α-quartz SiO2 in P3221, Fe on Si's site, charge -1, spin 5/2, about C2 symmetry, nucleus: O with 1 Si at 1.58 Å and 1 Fe at 1.84 Å, 1.84 Å from the atom with the most spin, mean of 2 alike by PBEsol on HSE06 geometries → Fermi contact hyperfine coupling a_iso of ¹⁷O -14.8 MHz, ¹⁷O axial hyperfine parameter b with A∥ = a + 2b -1.79 MHz, nuclear quadrupole coupling constant of ¹⁷O -3.02 MHz, integrated spin magnetization in the atom's Voronoi volume 0.212 electrons